First-principles data

At the HSE06-D3//r²SCAN+rVV10 level, adsorbed CF3COOH on a bare α-MoO3 (010) surface (molecular adsorption, coverage 0.77 nm⁻²) (remark: not checked against measurements) shows an E_ads (negative for stable adsorption) of -0.40 eV.

At the ωB97M-V//r²SCAN+rVV10 level, InCl3 adsorbed on amorphous HfO2 with 6.7 OH per nm² (coverage 0.84 per nm², intact) (remark: not checked against measurements; one small patch, and a learned potential made the glass; counts from the monomer, though the vapour can be largely dimers) shows an E_ads (negative for stable adsorption) of -2.40 eV.